DFT results

With PET-OMAD-S (machine-learned potential), we obtain for the (100) surface of C49 TiSi2 in Cmcm (7.0 Å film) a surface energy σ of 2.1 J m-2.
Calculations on the (010) facet of Ta2WCN2 in Amm2 (18.4 Å thick film) with PET-OMAD-S (machine-learned potential) yield a surface energy σ of 3.3 J m-2.
With MACE-MPA-0 (machine-learned potential), we obtain for the (001) surface of Co2GeSi in P21 (8.9 Å film) a surface energy σ of 1.7 J m-2.
With PBEsol, we obtain for the (010) facet of BaSeO3 in P21/m (11.3 Å thick film) a surface energy σ of 0.5 J m-2.
With PBE+U, we obtain for the (010) surface of Cu2SnS3 in Cc (5.7 Å film) (remark: doubtful: it includes the strain energy of another functional's geometry) a surface energy σ of 0.4 J m-2.
With PBE, we obtain for the (110) surface of Ti2ZnSi in Pmmm (6.8 Å film) a surface energy σ of 1.6 J m-2.
Calculations on the (100) facet of SnGeO4 in P-421m (9.3 Å thick film) with rigid-ion Morse (force field) yield a surface energy σ of 2.0 J m-2.
Calculations on the (100) facet of HfVO4 in P21 (9.6 Å thick film) with PBEsol+U (remark: doubtful: it includes the strain energy of another functional's geometry) yield a surface energy σ of 1.6 J m-2.
With LAK, we obtain for the (10-10) facet of AlN (5.4 Å thick film) (remark: doubtful: it includes the strain energy of another functional's geometry) a surface energy σ of 2.1 J m-2.
With r2SCAN, we obtain for the (11-20) facet of MgZn4S4Se in R3m (7.7 Å thick film) a surface energy σ of 0.5 J m-2.
Calculations on the (100) surface of InGa2P3 in Imm2 (7.9 Å film) with r2SCAN (remark: doubtful: it includes the strain energy of another functional's geometry) yield a surface energy σ of 0.8 J m-2.
Calculations on the (11-20) facet of SnGeSeTe in R3m (4.2 Å thick film) with PET-MAD-S 1.6 (machine-learned potential) yield a surface energy σ of 0.2 J m-2.
With PET-OMat-S (machine-learned potential), we obtain for the (110) facet of Fe2Ni in I4/mmm (8.8 Å thick film) a surface energy σ of 2.5 J m-2.
With SevenNet-0 (machine-learned potential), we obtain for the (010) facet of Mg4CdO5 in Immm (8.8 Å thick film) a surface energy σ of 0.7 J m-2.
With EAM (force field), we obtain for the (10-10) facet of C14 Laves phase TiFe2 in P63/mmc (7.9 Å thick film) a surface energy σ of 1.9 J m-2.
With PBE+D3(BJ), we obtain for the (010) surface of BiSb3SeTe5 in Cm (4.3 Å film) (remark: doubtful: it includes the strain energy of another functional's geometry) a surface energy σ of 0.5 J m-2.